Calculated properties

At the rev-vdW-DF2 on r2SCAN+rVV10 geometries level, one Cl2 molecule in methyl-terminated OSG (SiCOH) with Me/Si = 1.0 (Si22C22O33H66 cell) (at one supercell's bottleneck, with a closest Cl–H contact of 2.66 Å and its centre 1.09 Å from the nearest atom of the empty host) (remark: not checked against measurements; the glass is a bond-switching model; for the intact gas, which may also react with the glass; a lower path may be missing) shows a barrier to permeation (highest point of the easiest path through the glass, relative to the free gas) of 1.18 eV and a barrier to diffusion (highest point of the easiest path through the glass, relative to the lowest site) of 1.51 eV. According to r²SCAN, an O atom (bonded to 1 Ga and 3 Zn; 3.85 Å from the defect) at interstitial H (charge +1; as a hydroxyl; nearest metals Zn at 2.5 Å, Zn at 2.5 Å, Zn at 2.6 Å, Zn at 2.8 Å and Zn at 2.9 Å) in amorphous GaZnO_x (Ga/Zn = 1/5) (remark: not checked against measurements; a learned potential made the glass; includes a lasting rearrangement of the glass; without the cell's charged background, about 0.2 eV higher per unit of positive charge; with the core hole its sign may differ) has an initial-state O 1s binding-energy shift (relative to its element's mean in the defect-free film) of -0.10 eV and an initial-state O 1s binding-energy shift (relative to the same atom without the defect) of -0.01 eV. At the RPBE//rev-vdW-DF2 level, (CH3)3CNH2* → CH3C(CH2)(CH3)NH2* + H* over Mo(110) carrying 1.1 PhMe/nm² (simulation cell of 1.75 nm² in the surface plane) (remark: the clean surface's cell may differ in width) shows an energy of the transition state less that on the clean surface, both relative to the gas of 0.29 eV. According to r2SCAN+rVV10 on rev-vdW-DF2 geometries, an ordered monolayer of the carboxylic acid C12H25NO2 (R-COOH → RCOO* + H*, R = 11-aminoundecyl, H* on a surface anion) on pristine (10-10) face of GaN (surface density 4.06 molecules per nm², 2 in each cell) (remark: this kind of calculation missed its lab check; such changes were mostly too negative) has a change in work function on coating (the step in the vacuum level, with no band bending) of -0.82 eV. According to RPBE//r2SCAN+rVV10, the reaction Fe* + CH3OH(g) → Fe(OCH3)* + H* (on O) at a top Fe atom (originally bonded to 5 O) on bare (01-12) surface of α-Fe2O3 (lateral cell area of 1.35 nm²) (remark: not checked against measurements) has a reaction energy of the ligand's uptake of -0.35 eV. At the r²SCAN level, interstitial Co at the coherent twin boundary on (111) in Ge in Fd-3m (charge +1) shows a magnetic moment of Co (on the lowest site in the fault) of 1.57 μB and a magnetic moment of Co (far from the fault) of 1.76 μB. At the harmonic transition-state theory on RPBE//rev-vdW-DF2 level, dissociation of adsorbed CH3Cl into CH3* and Cl* on Al-terminated NiAl(100) shows a log10 of the forward rate constant in s⁻¹ (200 °C) of 11.6, a log10 of the forward rate constant in s⁻¹ (300 °C) of 12.0, a log10 of the forward rate constant in s⁻¹ (400 °C) of 12.2, a log10 of the backward rate constant in s⁻¹ (300 °C, per site at unit coverages) of -10.7 and a log10 of the reaction probability per collision from the gas (300 °C) of -3.3. According to transition-state theory with Eckart tunneling on PW6B95-D3(BJ)//ωB97X-D3(BJ), the gas-phase reaction of CoCl2 with CH3CH2I giving the oxidative-addition product Co(C2H5)Cl2I (remark: the same calculation in ωB97M-V missed its lab check on rates; needs a change of spin, so may be far slower; may be far slower at low pressure; backside and radical paths weren't searched) has a log10 of the rate constant in cm³ molecule⁻¹ s⁻¹ (100 °C, quartet path, high-pressure limit) of -23.7, a log10 of the rate constant in cm³ molecule⁻¹ s⁻¹ (200 °C, quartet path, high-pressure limit) of -21.5, a log10 of the rate constant in cm³ molecule⁻¹ s⁻¹ (300 °C, quartet path, high-pressure limit) of -20.0 and a log10 of the rate constant in cm³ molecule⁻¹ s⁻¹ (400 °C, quartet path, high-pressure limit) of -19.0. According to PBEsol on HSE06 geometries, scandium on the aluminum site complexed with a vacancy on the aluminum sublattice in wurtzite AlN (charge -2, spin 1/2, about C1 symmetry, nucleus: Al with 4 N at 1.87 to 1.90 Å, 1.87 Å from the atom with the most spin, the higher in isotropic coupling's size of 2 such) has a quadrupole coupling eQVzz/h of ²⁷Al of 3.77 MHz and a net spin on the atom (in its Voronoi cell) of 0.003 electrons. According to ωB97M-V/SMD//B3LYP-D4, the aqueous cleavage of the Si-O bond of Si(OSiH3)(OH)2-OSiH3 (a cluster model of SiO2) by water (2 further explicit waters, in pure water, associative path) (remark: this method missed its lab check) has a Gibbs energy of the reactant complex relative to the separated reactants (25 °C) of 15.9 kJ/mol, a Gibbs energy of the first transition state relative to the separated reactants (Si-O forms, 25 °C) of 58.4 kJ/mol, a Gibbs energy of the first intermediate relative to the separated reactants (adduct, 25 °C) of 56.0 kJ/mol, a Gibbs energy of the second intermediate relative to the separated reactants (adduct, 25 °C) of 90.6 kJ/mol and a Gibbs energy of the product complex relative to the separated reactants (25 °C) of 30.6 kJ/mol. At the HSE06 level, an interstitial silver atom in sinoite (Si2N2O) (lowest-energy structure on the migration pathway) (remark: the supercell may bias an open shell's anisotropy; not checked against measurements) shows a lowest principal value of the elastic dipole (positive if it expands the crystal) (charge 0) of 8.1 eV, a middle principal value of the elastic dipole (positive if it expands the crystal) (charge 0) of 9.2 eV and a highest principal value of the elastic dipole (positive if it expands the crystal) (charge 0) of 9.4 eV. At the optB88-vdW//rev-vdW-DF2 level, HCHO on the Ru(0001) surface at a 2,4-dimethylpentadienyl precoverage of 1.3 nm⁻² (1.59 nm² cell, dmpd: 2,4-dimethylpentadienyl) (remark: the same calculation in rev-vdW-DF2 missed its lab check on clean surfaces) shows an adsorption energy (negative if bound) of -1.49 eV. According to r²SCAN, an O atom (bonded to 1 In and 2 Ga; 3.54 Å from the defect) at interstitial H (charge -1; as a hydroxyl; nearest metals Ga at 2.3 Å, Zn at 2.4 Å, Zn at 2.7 Å, In at 2.8 Å and Ga at 2.8 Å) in a-InGaZnO (In:Ga:Zn = 1:3:2) (remark: not checked against measurements; a learned potential made the glass; metals trap two of the electrons, and in HSE06 such forms are almost never as stable as charge +1; includes a lasting rearrangement of the glass; without the cell's charged background, about 0.2 eV higher per unit of positive charge; with the core hole its sign may differ) has an initial-state O 1s binding-energy shift (relative to its element's mean in the defect-free film) of -0.02 eV and an initial-state O 1s binding-energy shift (relative to the same atom without the defect) of 0.22 eV. At the harmonic transition-state theory on rev-vdW-DF2 level, SiHCH3* → SiCH3* + H* on the Sc/Si-terminated ScSi(010) surface (lattice constants c < a < b) (remark: this method missed its lab check on barriers) shows a log10 of the forward rate constant in s⁻¹ (200 °C) of 8.7, a log10 of the forward rate constant in s⁻¹ (300 °C) of 9.4, a log10 of the forward rate constant in s⁻¹ (400 °C) of 9.9 and a log10 of the backward rate constant in s⁻¹ (300 °C, per site at unit coverages) of 8.0. According to RPBE//rev-vdW-DF2, the reaction Co(Me-amd)2* → Co(CH3NC(CH3)NCH2)(Me-amd)* + H* on Co/Si-terminated CoSi(100) precovered with 2.6 Me-amd per nm² (1.56 nm² cell, Me-amd: N,N'-dimethylacetamidinate) (remark: the surface itself rearranges; the layer rearranges into a higher form than its reference, and a lower one may exist; the reactant is unbound in this method, so this means little) has an activation barrier from the adsorbed reactant of 0.12 eV. At the HSE06 on r2SCAN geometries level, an O atom (bonded to 3 In and 1 Ga; 2.74 Å from the defect) at interstitial H (charge -1; as H on metal; nearest metals In at 1.7 Å, In at 2.1 Å, In at 2.9 Å, Ga at 3.0 Å and In at 3.6 Å) in amorphous InGaO_x (In/Ga = 3/1) (remark: such values missed their lab check; a learned potential made the glass; usually not the lowest form at this charge; includes a lasting rearrangement of the glass) shows a quadrupole coupling C_Q of ¹⁷O of 3.08 MHz. At the r²SCAN level, TiO2 in I41/amd (anatase structure, in shear on (010) along [100], other stresses relaxed) (remark: past the first instability in r2SCAN) shows a stiffness of the softest long-wavelength acoustic wave (at 17.5% shear strain) of -75.9 GPa, a stiffness of the softest long-wavelength acoustic wave (at 21% shear strain) of 25.8 GPa and a stiffness of the softest long-wavelength acoustic wave (at 35% shear strain) of -18.2 GPa. At the harmonic transition-state theory on rev-vdW-DF2 level, the reaction TiCp2* → Ti(cyclo[CCHCHCHCH])(Cp)* + H* on Si/Ti-terminated Ti5Si3(0001) (remark: this method missed its lab check on barriers; the program warned about an electronic state) shows a log10 of the forward rate constant in s⁻¹ (200 °C) of 4.8, a log10 of the forward rate constant in s⁻¹ (300 °C) of 6.2 and a log10 of the forward rate constant in s⁻¹ (400 °C) of 7.1. According to PBE0-D3(BJ)/SMD//B3LYP-D4, Zr–N bond breaking by HF2⁻(aq) in the Zr(OH)3-NHZr(OH)3 cluster model of an oxidized Zr nitride surface (pathway with the entering group first bound to the metal, at 1 M etchant with 3 more explicit waters) (remark: this method missed its lab check; the metal has fewer neighbors than in many solids, so may react far more easily than its film; the metal may hold too few waters; ωB97M-V's barriers on metals are below measured ones; forms with a further bridge, which can be much lower, were left out) has a Gibbs energy barrier at 25 °C (largest rise from the reactants or any minimum reached first) of 61.3 kJ/mol and a log10 of the Eyring rate per bond in s⁻¹ (25 °C, 1 mol/L of etchant) of 2.1. According to one-shot HSE06 on r2SCAN+rVV10 orbitals and geometries, a free-standing (-111) slab of monoclinic (P21/c) ZrO2 with 6 cation layers (bare slab, 1 Be_Zr + 1 V_O per 44 Å² cell, Be in the middle layers) (remark: not checked against measurements; the k-mesh can miss a band edge) has an ionisation energy (face with the higher vacuum level) of 7.55 eV, an ionisation energy (face with the lower vacuum level) of 7.23 eV, an electron affinity (face with the higher vacuum level) of 2.92 eV, an electron affinity (face with the lower vacuum level) of 2.61 eV and a calculated band gap (counting any surface states) of 4.62 eV. At the HSE06 level, scandium on the hafnium site complexed with zirconium on the hafnium site in monoclinic HfO2 in P21/c (charge 0, spin 1/2, about C1 symmetry, nucleus: Zr with 7 O at 2.02 to 2.28 Å, part of the defect, 3.77 Å from the atom with the most spin) (remark: the isotropic part is numerically unsure by about 3 MHz; the isotropic part lacks core polarization) shows an isotropic ⁹¹Zr hyperfine coupling a of 0.42 MHz. At the r2SCAN ΔSCF on r2SCAN+rVV10 geometries level, an O atom (in a molecule with no bond to the surface; bonded to H and C; accepting an H bond from N, donating an H bond to N) of intact adsorbed MeOH on amorphous Si3N4 (NH2: 4.3 nm⁻², NH: 4.3 nm⁻²) (at a coverage of 0.86/nm²) (remark: its lab check passed, but had no case like this; one small patch, and a learned potential made the glass; the surface is metastable, as it has a lower form) shows a core-level O 1s binding energy (from the vacuum level of the adsorbate-free surface, calibrated to one measured line) of 536.50 eV. At the harmonic transition-state theory on rev-vdW-DF2 level, the elementary step WOCl4* → WOCl3* + Cl* on the Si termination of tetragonal WSi2(112) at 5.6 nm⁻² I precoverage (simulation cell of 1.24 nm² in the surface plane) (remark: this method missed its lab check on clean surfaces' barriers; the layer has a lower arrangement that the search missed; the barrier may be too high, as the path starts above the reactants' lowest state; the saddle has no imaginary mode on a rigid slab; the surface itself rearranges; the layer rearranges into a higher form than its reference, and a lower one may exist; may include a further rebuilding of the surface; any barrier to entering the layer is left out; may be too fast, as any rise to the separated fragments isn't counted) shows a log10 of the reaction probability per collision from the gas (300 °C, if the layer doesn't block it) of -6.6. According to r²SCAN, zirconium on the silicon site complexed with an interstitial lithium atom in low quartz (SiO2) (spin magnetic moments of 1 and 0 μB in charge states 0 and -1, respectively) (remark: one vibration describes it poorly; such values missed their lab check) has a Huang Rhys factor (charge 0, from the geometry of charge -1) of 55, an effective phonon energy (charge 0, along the 0/-1 configuration coordinate) of 58 meV, an effective phonon energy (charge -1, along the 0/-1 configuration coordinate) of 39 meV and an emission width at 0 K (hole capture at charge -1) of 0.53 eV. At the r²SCAN level, an O atom (bonded to 1 In and 2 Ga; 3.50 Å from the defect) at an O vacancy holding one H (charge +1; as H on metal; the missing O was bonded to 2 Ga and 1 Zn; nearest metals Ga at 1.7 Å, Ga at 1.7 Å, Zn at 2.6 Å, Ga at 3.5 Å and Zn at 3.5 Å) in amorphous In-Ga-Zn oxide (In:Ga:Zn = 2:3:1) (remark: such values missed their lab check; a learned potential made the glass; includes a lasting rearrangement of the glass) shows a quadrupole coupling C_Q of ¹⁷O of -3.71 MHz and a field-gradient asymmetry η of 0.79. According to CCSD(T)//PBE0-D3(BJ), the gas-phase reaction GeMe3(OAc) → GeMe3 + OAc (remark: not checked against measurements; the program warned about an electronic state) has a bond dissociation enthalpy at 298 K of 440.0 kJ/mol. According to harmonic transition-state theory on rev-vdW-DF2, the reaction Pt(CH2CHCH2)2* → Pt(CH2CHCH2)* + CH2CHCH2* on Si-terminated PtSi(011) (axes b < a < c) precovered with 3.8 N(CH3)2 per nm² (1.58 nm² cell) (remark: this method missed its lab check on clean surfaces' barriers; may be too fast, as any rise to the separated fragments isn't counted) has a log10 of the forward rate constant in s⁻¹ (200 °C) of 10.2, a log10 of the forward rate constant in s⁻¹ (300 °C) of 10.7, a log10 of the forward rate constant in s⁻¹ (400 °C) of 11.0 and a log10 of the reaction probability per collision from the gas (300 °C, if the layer doesn't block it) of 0.0. At the rev-vdW-DF2 level, *N2H4 + *I → *NH2NH + *HI on Cu(111) (remark: not checked against measurements) shows a reaction energy (each species adsorbed separately) of 1.66 eV. At the r²SCAN level, Ta interstitial in a-Ta4N5 (optimized from starting points in the largest free-volume pockets, avg. over sites) (remark: not checked against measurements; a learned potential made the glass; the glass settled further at some sites; an estimate, as the glass settled further at some sites) shows a solution energy (against bulk Ta) of 0.23 eV. At the LAK on r2SCAN geometries level, a Zn atom (bonded to 4 O; 3.89 Å from the defect) at an O vacancy with one H 3.3 Å away (charge -1; as H on metal; the missing O was bonded to 3 In and 1 Zn; the metals nearest to the vacant site are In at 1.8 Å, In at 1.9 Å, In at 2.0 Å, In at 3.4 Å and In at 3.5 Å) in amorphous InZnO_x (In/Zn = 2/1) (remark: such values missed their lab check; a learned potential made the glass; metals trap two of the electrons, and in HSE06 such forms are almost never as stable as charge +1) shows a quadrupole coupling C_Q of ⁶⁷Zn of -21.1 MHz. According to HSE06 on r2SCAN geometries, an O atom (bonded to 1 In and 2 Ga; 2.67 Å from the defect) at an O vacancy holding one H (charge +1; as H on metal; the missing O was bonded to 3 In and 1 Zn; nearest metals In at 2.1 Å, In at 2.2 Å, Zn at 2.2 Å, In at 2.4 Å and Ga at 2.9 Å) in a-InGaZnO (In:Ga:Zn = 3:1:1) (remark: such values missed their lab check; a learned potential made the glass) has a quadrupole coupling C_Q of ¹⁷O of 5.04 MHz. According to binary-encounter-Bethe (BEB) theory on G0W0 levels//ωB97X-D3(BJ), gaseous Zn(Me-amd) (name: (N,N'-dimethylacetamidinato)zinc) (remark: not checked against measurements) has a total electron-impact ionization cross section at 50 eV of 17.4 Å², a total electron-impact ionization cross section at 70 eV of 18.5 Å², a total electron-impact ionization cross section at 100 eV of 18.3 Å², a total electron-impact ionization cross section at 200 eV of 15.2 Å², a total electron-impact ionization cross section at 500 eV of 9.42 Å² and a total electron-impact ionization cross section at 1000 eV of 5.89 Å².